r²SCAN predicts that orthorhombic ScAgInSn in Pmmm, no. 47 has a mean Bader basin volume (Sc) of 12.4 Å³, a mean Bader basin volume (Ag) of 22.0 Å³, a mean Bader basin volume (In) of 23.3 Å³ and a mean Bader basin volume (Sn) of 27.0 Å³.